At the HSE06 hybrid DFT level, LiBeBO₃ (Cc) shows a calculated E_g (direct) of 8.53 eV.
At the r2SCAN meta-GGA level, ThZrB₄ (P6/mmm) shows a phonon-limited resistivity at 300 K along the most conductive direction (r2SCAN) of 7.98 uOhm cm, a resistivity anisotropy ρ_max/ρ_min (r2SCAN) of 1.09, a ρ_ph(77 K) from Ziman's formula with r2SCAN of 0.69 uOhm cm, a temperature coefficient of resistivity (TCR) due to electron-phonon scattering at 300 K, calculated with r2SCAN of 0.482 % per K, a Drude relaxation time at 300 K (r2SCAN) of 51.5 fs and an unscreened plasma frequency ω_p from the r²SCAN functional of 3.40 eV.
According to Boltzmann equation in PET-MAD, on a structure that the potential relaxed and DFT didn't, RbKBe₂Sb₂ (P6̄m2) (temperature: 300, grain: 50) has a mean LTC at 300 K (phonon Boltzmann equation, machine-learned force field) of 5.89 W/m·K, a κ_ph at 300 K along the most thermally conductive direction, from the BTE using a machine learning potential (MLP) of 8.18 W/m·K, a LTC in the most thermally resistive direction at 300 K from the phonon Boltzmann equation with MLIP force constants of 1.31 W/m·K, a highest-to-lowest directional ratio of lattice thermal conductivity κ_l at 300 K obtained by solving the BTE with a machine learning potential (MLP) of 6.23, a direction-averaged LTC in the isotopically pure limit at 300 K (MLP-based phonon BTE) of 5.96 W/m·K and a mean relative phonon linewidth at 300 K (BTE, machine-learning potential) of 1.0 %.
At the r²SCAN, of the electrons alone, at long wavelengths level, lithium aluminum hexafluoride (C2/m) shows a refractive index of 1.385 and a n_max − n_min of 0.009. In the lab, Li3AlF6 (Pna21) shows a refractive index of 1.3714.
At the r2SCAN meta-GGA level, CaAg2 (I4/mmm) shows a density of 6.44 g cm⁻³, an energy above the convex hull of competing phases of 65 meV atom⁻¹, a cohesive energy of 2.82 eV per atom and a density of states at the Fermi energy of 0.44 per eV per atom.
According to r²SCAN, of the electrons alone, at long wavelengths, KSnSb (P6₃mc) has a n_max − n_min of 0.803 and a refractive index of 3.130.
At the Boltzmann equation in r²SCAN level, marcasite-type RuTe2 (Pnnm) (temperature: 300) shows an isotropic average of the lattice thermal conductivity tensor at 300 K (Boltzmann transport, r2SCAN meta-GGA) of 23.32 W/m·K.
According to an independent-particle absorption spectrum (r²SCAN, shifted to G0W0's gap), La2O2S (Amm2) (remark: on G0W0's gap) has an Abbe number of 30.0, a theoretical maximum solar cell efficiency for a film 500 nm thick of 0.0 %, a linear absorption coefficient at a wavelength of 315 nm of 0.00 per μm, a birefringence at a wavelength of 315 nm of 0.114 and a real refractive index (315 nm) of 2.30. As measured, La2O2S (P-3m1) has a refractive index of 2.21.